Simulation summary

GGA-PBEsol predicts that the (010) surface of HfZrO4 [Pc] (15.1 Å film) has an E<sub>vac</sub> − E<sub>VBM</sub> of 7.1 eV.
GGA-PBE gives the (11-20) surface of ZnGaPS [R3m] (5.7 Å film) an E<sub>vac</sub> − E<sub>VBM</sub> of 5.7 eV.
HSE gives Hf substituting for Ti in a sheet of CdTiCl<sub>6</sub> (1-in-4 replacement) an E<sub>vac</sub> − E<sub>VBM</sub> of 8.8 eV.
rev-vdW-DF2 gives an atomically thin sheet of Si<sub>3</sub>C<sub>5</sub> [Cm] (1 ML) (remark: doubtful) an E<sub>vac</sub> − E<sub>VBM</sub> of 5.1 eV.
HSE06@PBE gives the (11-20) surface of Mg2ZnS3 [P-3m1] (5.4 Å film) (remark: doubtful: the step to a band edge, which was taken from another method's bands, may not hold here) an E<sub>vac</sub> − E<sub>VBM</sub> of 5.3 eV.
GGA-PBEsol gives the (110) surface of zinc-blende SiGe [F-43m] (11.8 Å film, hydrogen-capped) an E<sub>vac</sub> − E<sub>VBM</sub> of 4.5 eV.
PBE+D3 gives the defect stannite ZnIn<sub>2</sub>Se<sub>4</sub>(101) surface (10.2 Å thick layer) an E<sub>vac</sub> − E<sub>VBM</sub> of 5.7 eV.
BLYP+D3 gives the (11-20) surface of GaAl3Sb4 [R3m] (8.7 Å film) an E<sub>vac</sub> − E<sub>VBM</sub> of 4.4 eV.
vdW-DF-cx predicts that the diamond cubic Si(001) surface (8.2 Å thick hydrogen-passivated film) has an E<sub>vac</sub> − E<sub>VBM</sub> of 5.2 eV.
In experiments on SnS (Pnma), the ionisation energy is 4.71 eV (single crystal, 300 K, XPS). r2SCAN+rVV10 gives an atomically thin sheet of alpha-SnS (N = 2 layers) an E<sub>vac</sub> − E<sub>VBM</sub> of 4.6 eV.
GGA-PBE gives the RbLaO<sub>2</sub>(11-20) surface [R-3m] (3.8 Å thick layer) an E<sub>vac</sub> − E<sub>VBM</sub> of 3.3 eV.
HSEsol predicts that the Ga<sub>2</sub>AlSb<sub>3</sub>(100) surface [Imm2] (4.4 Å thick layer) has an E<sub>vac</sub> − E<sub>VBM</sub> of 5.4 eV.
HSE predicts that the ordered MgS<sub>0.6</sub>Te<sub>0.4</sub>(100) surface [I-4m2] (4.3 Å thick layer) has an E<sub>vac</sub> − E<sub>VBM</sub> of 5.4 eV.
PBE+D3(BJ) gives a sheet of Sn3ZnO4 [Pmm2] (3 layers) (remark: doubtful) an E<sub>vac</sub> − E<sub>VBM</sub> of 3.7 eV.
r²SCAN predicts that the (11-20) surface of Si2CGe [P3m1] (6.9 Å film) has an E<sub>vac</sub> − E<sub>VBM</sub> of 4.8 eV.
In experiments on CdSe (wurtzite, P63mc), the ionisation energy is 6.5 eV. GGA-PBE gives the hexagonal CdSe(10-10) surface (15.2 Å thick layer) an E<sub>vac</sub> − E<sub>VBM</sub> of 5.7 eV.